Calculated properties

Within r²SCAN, In on Si's site in 4H-SiC [P63mc] (on the 2b site with 4 C neighbours at a mean 1.89 Å) is found to have a nearest-neighbour distance dNN of In (neighbour: C), charge -1 of 2.11 Å and an In dopant offset from the lattice site at q = -1 of 0.01 Å.